First-principles data

## Si (001) (2×1 phase, H-capped elsewhere), band of the umbrella of SiH3 bonded to Ge (2 modes per cell) at the reacting site after the step Si2H6(g) → SiH3* + SiH3* (at neighbouring atoms of two dimers in one row (bare Ge and bare Ge)), 2.4 nm² surface cell
DFT-PBEsol results
remark: not checked against measurements; the product may have lower forms; rough, from few k-points
infrared band strength per cell, summed over the two in-plane axes: 280 km/mol

## OH-terminated amorphous SiO₂ (4.1 OH nm⁻²), band of the symmetric N-C stretch of CH3 bonded to N (mixed with the rock of CH3 bonded to N; 2 modes per cell) at the reacting site before the step O-H* + O-Hf(C5H5)(NMe2)2* → (O)2Hf(C5H5)(NMe2)* + HNMe2 (earlier: HfCp(NMe2)3 binds at O-H and loses NMe2 as HNMe2), 1.5 nm² surface cell
DFT-PBEsol results
remark: not checked against measurements; one small patch, and a learned potential made the glass; rough, from few k-points
infrared band strength per cell, summed over the two in-plane axes: 440 km/mol